DFT results

We ran r2SCAN+rVV10 on Tl2SeI2Br4 (space group I4/m, No. 87) and found that its volume is 32.7 Å³/atom.
We ran DFT-r2SCAN on Pd4CuAs2 (space group P4/mmm, No. 123) and found that its 4d-projected local density of states at the Fermi level per eV per palladium atom is 0.64, its 3d-projected local density of states at the Fermi level per eV per copper atom is 0.17, its 4s-projected local density of states at the Fermi level per eV per arsenic atom is 0.19 and its 4p-projected local density of states at the Fermi level per eV per arsenic atom is 0.77.
We ran DFT-r2SCAN on V4GeSiN2 (space group P-6m2) and found that its ε2 at 0.5 eV excluding the intraband (Drude) term is 99, its ε2 at 0.75 eV excluding the intraband (Drude) term is 63, its ε2 at 1 eV excluding the intraband (Drude) term is 52, its ε2 at 1.25 eV excluding the intraband (Drude) term is 55, its ε2 at 1.5 eV excluding the intraband (Drude) term is 28 and its ε2 at 2 eV excluding the intraband (Drude) term is 15.
We ran DFT-r2SCAN on HoOs2Si2 (space group I4/mmm) and found that its real part of the dielectric function at 633 nm is -0.10 and its imaginary dielectric function ε2(633 nm) is 7.7.
When ZnInGa6 (space group Pmm2) is calculated with DFT-r2SCAN, the ε2 at 0.5 eV excluding the intraband (Drude) term is 73, the ε2 at 0.75 eV excluding the intraband (Drude) term is 31, the ε2 at 1 eV excluding the intraband (Drude) term is 19, the ε2 at 1.25 eV excluding the intraband (Drude) term is 13, the ε2 at 1.5 eV excluding the intraband (Drude) term is 10 and the ε2 at 2 eV excluding the intraband (Drude) term is 8.8.
We ran DFT-r2SCAN on CaCuSbSe3 (space group P2_1/m, No. 11) and found that its electron effective mass for density of states calculations is 0.81 m0, its CB effective density of states at 300 K is 1.8e+19 per cm³, its energy difference between the first and second conduction bands is 0.37 eV, its effective hole mass is 1.2 m0, its valence band DOS mass is 4.8 m0 and its valence-band effective DOS at 300 K is 2.6e+20 per cm³.
We ran DFT-r2SCAN on Ca3Mg3In2Ga (space group P-62m, No. 189) and found that its 11 component of the elastic stiffness tensor in Voigt notation is 62.8 GPa, its 12 component of the elastic stiffness tensor in Voigt notation is 17.6 GPa, its 13 component of the elastic stiffness tensor in Voigt notation is 42.0 GPa, its 33 component of the elastic stiffness tensor in Voigt notation is 30.5 GPa and its 44 component of the elastic stiffness tensor in Voigt notation is 42.4 GPa.
We ran r2SCAN+U on K2CrH2F8 (space group P2_1/c, No. 14) and found that its electron effective mass for density of states calculations is 18 m0, its CB effective density of states at 300 K is 2e+21 per cm³, its energy difference from the first conduction band to the next with the same spin is 0.00 eV, its energy of the opposite-spin conduction band minimum above the CBM is 1.46 eV, its valence band DOS mass is 13 m0 and its valence-band effective DOS at 300 K is 1.2e+21 per cm³.